Simulation summary

the reaction NH3* → NH2* + H* on Mo(110) precovered with 2.7 CH2CHCH2 per nm², 1.12 nm² cell
functional: harmonic transition-state theory on RPBE//rev-vdW-DF2
remark: the barrier may be too high, as the path starts above the reactants' lowest state
log10 of the forward rate constant in s⁻¹ at 200 °C: 3.8
log10 of the forward rate constant in s⁻¹ at 300 °C: 5.3
log10 of the forward rate constant in s⁻¹ at 400 °C: 6.3
log10(k_rev/s⁻¹) at 300 °C, per site at unit coverages: -2.2

CH3CH2C(O)CHCHCHC* + O* → CH3CH2C(O)CHCCHC* + OH* step on the (0001) surface of Ru
functional: harmonic transition-state theory on rev-vdW-DF2
remark: this method missed its lab check on barriers
lg(k_f/s⁻¹) at 200 °C, site-normalised, unit coverages: -2.2
lg(k_f/s⁻¹) at 300 °C, site-normalised, unit coverages: 0.4
lg(k_f/s⁻¹) at 400 °C, site-normalised, unit coverages: 2.3
log10(k_rev/s⁻¹) at 300 °C, per site at unit coverages: 4.1

the reaction NH3* → NH2* + H* on Rh(111) precovered with 1.9 acac per nm², 1.57 nm² cell, acac: acetylacetonate
functional: harmonic transition-state theory on rev-vdW-DF2
remark: this method missed its lab check on clean surfaces' barriers
log10 of the forward rate constant in s⁻¹ at 200 °C: -0.1
log10 of the forward rate constant in s⁻¹ at 300 °C: 2.3
log10 of the forward rate constant in s⁻¹ at 400 °C: 3.9
log10(k_rev/s⁻¹) at 300 °C, per site at unit coverages: 4.4